First-principles data

formula; symmetry; system; functional; remark; result
SnGe3Se4; Cc, monoclinic; -; PET-OMat-S (machine-learned potential); doubtful: it includes the strain energy of another functional's geometry; E − E(Pm ordering) -2.438 meV per atom
LaBiAl2O6; P42/mcm, tetragonal; +1% strain applied along the [100] axis; PET-OMat-S+D3(BJ) (machine-learned potential); -; atomic volume 11 Å^3/atom
SiGa; I-4m2, tetragonal; with the lattice vectors of SiSn; DFT (r2SCAN); -; "average distance from each atom to its closest neighbor 2.767 Å; ⟨d_NN⟩ (Ga site, 6-fold coordination) 2.859 Å"
YAlN2; R-3m, rhombohedral; -; MACE-MPA-0 (machine-learned potential); -; "elastic tensor component C44 102.0 GPa; isotropic Poisson ratio (VRH) 0.290; longitudinal wave velocity of the polycrystalline aggregate 7.692 km/s; transverse acoustic velocity v_T in polycrystalline form 4.185 km/s; Debye temperature derived from elastic moduli 616.2 K"